Calculated properties

At the DFT (r2SCAN) level, Si self-diffusion along the Σ11 (113)[1-10] symmetric tilt grain boundary in diamond-cubic Si (q = 0) (remark: not checked against measurements) shows a migration energy of the Si self-interstitial atom (SIA) in the [1-10] direction of 0.39 eV and a migration energy of the Si self-interstitial atom (SIA) in the [33-2] direction of 0.45 eV.